compound & space group & theory & result \\
\hline
NbS3-I & P-1 & r2SCAN+rVV10 & mean atoms-in-molecules (AIM) basin volume for Nb 12.2 Å³; mean atoms-in-molecules (AIM) basin volume for S 21.6 Å³ \\
Y3Zr3Rh9Si2 & P-62m & r²SCAN & computed band gap 0.00 eV \\
Ra$_2$GaGeN & #11 & r2SCAN+rVV10 shifted to the HSE06 gap & refractive index for 589 nm light polarised parallel to the b-axis 3.08; refractive index at 589 nm for light polarized along c 3.15; refractive index n at 589 nm for polarisation normal to (100) 3.65 \\
PtRh$_5$Te$_{12}$ & #12 & r2SCAN+rVV10 & n(Pt 5d) per atom summed over filled states 8.9; occupied Pt 5d band center relative to the Fermi level -3.96 eV; n(Rh 4d) per atom summed over filled states 8.3; occupied Rh 4d band center relative to the Fermi level -2.61 eV; n(Te 5s) per atom summed over filled states 1.8; occupied Te 5s band center relative to the Fermi level -11.45 eV \\